{"compound": "CaRhF6", "space_group": "#148", "method": "r²SCAN", "electron density-of-states effective mass [m₀]": 4.0, "NC (300 K) [per cm³]": 2e+20, "energy of the next same-spin conduction band above the lowest conduction band [eV]": 2.54, "energy distance to the bottom of the conduction band of opposite spin [eV]": 2.34, "effective hole mass [m₀]": 12, "m*_DOS,h [m₀]": 16}
{"compound": "β-CdP2", "space_group": "#96", "method": "r²SCAN", "energy separation between the two highest valence bands [eV]": 0.13}
{"compound": "Ba6RhAs2I3", "space_group": "#12", "method": "r²SCAN+rVV10", "ΔEf [eV atom⁻¹]": -1.5}
{"compound": "BaMg10Zn2", "space_group": "#69", "method": "r²SCAN", "mean Bader charge on barium atoms [e]": 0.98, "mean Bader charge on zinc atoms [e]": -2.38}
{"compound": "FrMnHP3O10", "space_group": "#5", "method": "r²SCAN+U shifted to the HSE06 gap", "lowest photon energy with direct absorption coefficient α_dir ≥ 1 μm⁻¹ [eV]": 3.22, "calculated energy difference ΔE (absorption onset minus band gap) [eV]": 0.37, "lowest photon energy with direct absorption coefficient α_dir ≥ 10 μm⁻¹ [eV]": 6.55, "direct optical absorption coefficient α at λ = 589 nm [per μm]": 0.00, "theoretical maximum power conversion efficiency of a 0.5 μm thick solar cell from direct absorption [%]": 2.3}
{"compound": "KBe2AsH2", "space_group": "Cmcm", "method": "r²SCAN shifted to the HSE06 gap", "refractive index along the a axis at 589 nm": 2.12, "nb(589 nm)": 2.28, "c-axis refractive index at 589 nm": 2.26}
{"compound": "Mn2Ti3Nb(PO4)6", "space_group": "R3", "method": "r²SCAN+U", "ratio of bulk modulus to shear modulus": 2.55, "longitudinal elastic wave velocity (vl) [km s⁻¹]": 7.79, "transverse sound velocity [km s⁻¹]": 3.95, "Debye sound velocity vD [km s⁻¹]": 4.43, "Debye temp. [K]": 564, "minimal lattice thermal conductivity (k_min) [W/mK]": 1.6}
{"compound": "Sc6InGa", "space_group": "#123", "method": "r²SCAN", "average Bader volume per Sc atom [Å^3]": 17.0, "average Bader volume per In atom [Å^3]": 39.6, "average Bader volume per Ga atom [Å^3]": 35.5}